Crystal; Symmetry; Method; Result
Al2CaSi2; No. 164; r2SCAN, with independent particles; "extinction coefficient κ of the film at a wavelength of 193 nm 2.32; 193 nm refractive index (RI) of the film 0.66; thickness needed to block 193 nm light to OD 3 50 nm"
Ta2Ti2MgCu2O12; No. 48; r2SCAN+U with the gap of HSE06, with independent particles; "extinction coefficient κ of the film at a wavelength of 193 nm 1.09; 193 nm refractive index (RI) of the film 2.25"
SnAu2Pa; No. 194; r2SCAN, with independent particles; "extinction coefficient κ of the film at a wavelength of 193 nm 2.12; 193 nm refractive index (RI) of the film 1.56; thickness needed to block 193 nm light to OD 3 51 nm"
ordered Ga0.5Al0.5I2; No. 52; r2SCAN with the gap of HSE06, with independent particles; "extinction coefficient κ of the film at a wavelength of 193 nm 1.12; 193 nm refractive index (RI) of the film 2.14"
Bi4SnIn4; No. 87; r2SCAN+rVV10, with independent particles; "extinction coefficient κ of the film at a wavelength of 193 nm 1.95; 193 nm refractive index (RI) of the film 0.31"
Pt2CuO4; No. 88; r2SCAN+U, with independent particles; "extinction coefficient κ of the film at a wavelength of 193 nm 1.19; 193 nm refractive index (RI) of the film 1.67"
ordered Mg0.25Zn0.75Sb2O4; No. 21; r2SCAN+rVV10 with the gap of HSE06, with independent particles; "extinction coefficient κ of the film at a wavelength of 193 nm 1.14; 193 nm refractive index (RI) of the film 1.97"
SbSF; No. 14; r2SCAN+rVV10 with the gap of HSE06, with independent particles; "extinction coefficient κ of the film at a wavelength of 193 nm 2.20; 193 nm refractive index (RI) of the film 2.23"
MgBaNaGeN3; No. 12; r2SCAN with the gap of HSE06, with independent particles; "extinction coefficient κ of the film at a wavelength of 193 nm 1.34; 193 nm refractive index (RI) of the film 2.49"
Hg3As4O8; No. 14; r2SCAN+rVV10 with the gap of HSE06, with independent particles; "extinction coefficient κ of the film at a wavelength of 193 nm 1.03; 193 nm refractive index (RI) of the film 2.04"
GeSb2Se4; R3m; r2SCAN+rVV10 with the gap of HSE06, with independent particles; "extinction coefficient κ of the film at a wavelength of 193 nm 1.66; 193 nm refractive index (RI) of the film 1.19"
GaBa3N3; No. 176; r2SCAN with the gap of HSE06, with independent particles; "extinction coefficient κ of the film at a wavelength of 193 nm 1.17; 193 nm refractive index (RI) of the film 2.02"
SrSbO2I; No. 63; r2SCAN+rVV10 with the gap of HSE06, with independent particles; "extinction coefficient κ of the film at a wavelength of 193 nm 1.27; 193 nm refractive index (RI) of the film 2.61"
δ-AuSn; P63/mmc; r2SCAN, with independent particles; "extinction coefficient κ of the film at a wavelength of 193 nm 1.75; 193 nm refractive index (RI) of the film 0.95; thickness needed to block 193 nm light to OD 3 65 nm"
ordered CaHf1.5Ti1.5O7; No. 15; r2SCAN with the gap of HSE06, with independent particles; "extinction coefficient κ of the film at a wavelength of 193 nm 0.81; 193 nm refractive index (RI) of the film 2.15"
CaDy3Ni6P6O2; P4mm; r2SCAN, with independent particles; "extinction coefficient κ of the film at a wavelength of 193 nm 1.48; 193 nm refractive index (RI) of the film 1.95"